Calculated properties

Task: estimate the PET-OMat-S (machine-learned potential) result for Co_Hf (q = 0) in HfFeCo₄ intermetallic in No. 216 (24-atom cell, from the pure elements).
Answer: E_f 1.96 eV

Q: What does r²SCAN+SOC give for Ba7ZrCa4Au4 in Cm (middle pair)?
A: The DOS near EF (about ±0.4 eV) is 0.991 states/eV per atom.

Task: estimate the HSE06 hybrid DFT result for a (110) slab of Sc₄Rh₃Cu intermetallic in No. 123 (9.0 Å film).
Answer: DOS near EF (about ±0.2 eV) 0.541 states/eV per atom

Q: What does AM05 give for BeCdHgTe₃ (beryllium cadmium mercury telluride) in No. 8?
A: The calculated widest DOS gap near the Fermi level EF is 0.663 eV and the calculated HOMO-LUMO gap is 0.663 eV.

Task: estimate the rVV10 result for I_Se (site 4 of 4) in ordered In₀.₃₇₅Ga₀.₆₂₅Te₀.₅Se₀.₅ in No. 6 (1 in 8) (remark: doubtful).
Answer: substitutional energy 0.48 eV

Q: What does r2SCAN meta-GGA give for Hf_Y in beta-yttrium disilicate in No. 12 (1 in 6)?
A: The total spin magnetic moment of the cell is 1 Bohr magnetons.

Task: estimate the DFT-LDA result for Rb₂HgGeSe₄ in No. 82.
Answer: direction-averaged hole mass mh (harmonic mean) 0.655 mₑ

Q: What does DFT (PBEsol) give for a neutral P vacancy (6-fold site) in CaRu6P4 in P-6m2 (33-atom cell)?
A: The DOS near EF (about ±0.4 eV) is 0.731 states/eV per atom.

Task: estimate the PET-OMat-S (machine-learned potential) result for Fe₅Si (iron silicide) in No. 65 (remark: without LO-TO splitting).
Answer: highest phonon wavenumber at q = 0 (without LO–TO splitting) 344 cm-1

Task: estimate the PBEsol+DMFT result for glaserite-type Rb₁.₅Na₀.₅RuO₄.
Answer: maximum PM-phase persistent d-shell moment 1.290 Bohr magnetons and largest instantaneous d-shell magnetic moment 1.965 Bohr magnetons

Task: estimate the DFT (PBEsol) result for Cu_Pd in Sr₂PdNiAs₄ (strontium palladium nickel arsenide) in No. 6 (1 in 4).
Answer: substitutional energy 0.79 eV

Task: estimate the r²SCAN+D3(BJ) result for BiSb₅Se₉ in No. 8 (remark: doubtful: the gap is so narrow that the bands may be inverted).
Answer: conduction-band effective mass 0.14 mₑ